Calculated properties

| Formula | Space group | Case | Functional | Maximum host-atom displacement Δr_max [angstrom] |
|---|---|---|---|---|
| NiPdSi2 | Pmn2_1 | neutral N_{i} center, 32-atom cell | GGA-PBEsol | 0.762 |
| ordered Si0.5Ge0.5 | Cm | neutral Li_{i} center, under -2% of biaxial strain in the (11-20) plane ({110} on the underlying cubic axes), 32-atom cell | GGA-PBEsol | 0.099 |
| CaSi2Zn2 | Imm2 | neutral Si_{i} center, 25-atom cell | GGA-PBE | 1.107 |
| As2BSc | Cm | neutral O_{i} center, 36-atom cell | GGA-PBE | 0.698 |